According to ωB97M-V//r²SCAN+rVV10, WF<sub>6</sub> on β-Si<sub>3</sub>N<sub>4</sub>(0001) with 6.0 Cl and 6.0 NH per nm² (coverage 0.67 per nm², reacted: split into WF5Cl (with Cl from the surface, unbound) and F (on Si), 1 W-F bond opened) (remark: not checked against measurements; other products may be lower) has a ΔE<sub>ads</sub>, reactive, from the gas phase (exothermic < 0) of -0.59 eV.